{"formula": "Cu1 F6 K2 Li1", "sg": "Fm3̄m, cubic", "xc": "r2SCAN meta-GGA", "highest spin moment in any atom-centred sphere [μ_B]": 1.22}
{"formula": "Cr3 N2", "sg": "C2/m, monoclinic", "xc": "r2SCAN meta-GGA", "highest spin moment in any atom-centred sphere [μ_B]": 2.49}
{"formula": "Ba1 Ce2 Co1 S5", "sg": "I4/mcm, tetragonal", "xc": "r2SCAN meta-GGA", "highest spin moment in any atom-centred sphere [μ_B]": 2.23, "energy difference E_non-AM − E_AM between the most stable non-altermagnetic and altermagnetic orders [meV per magnetic atom]": -3.8}
{"formula": "Ca1 Nb1 O8 P2", "sg": "C2/m, monoclinic", "xc": "r2SCAN meta-GGA", "highest spin moment in any atom-centred sphere [μ_B]": 0.46}